hybrid DFT (HSE06) gives a C atom (bonded to 4 Si at 1.86 to 1.91 Å; 3.1 Å from the defect's centre; 3.8 Å into the 4H-SiC from the interface at the Si face (0001) of 4H-SiC) at a C vacancy (charge +2; 6.4 Å into the 4H-SiC from the interface at the Si face (0001) of 4H-SiC) in a stack of SiO2 on 4H-SiC(0001) and (000-1) (remark: one small model of the interface) a net charge on C from ground-state IAO population analysis of -1.03 e.